Simulation summary

compound  space group  system  method  result
AsAuTe  C2/m  (100) surface, slab thickness = 22.9 Å  PET-OMat-S (machine-learned potential)  E_surf 0.43 J m-2
In2Al2P3As  P3m1  (11-20) surface, 10.1 Å film  sX-LDA  E_vac − E_CBM 3.93 eV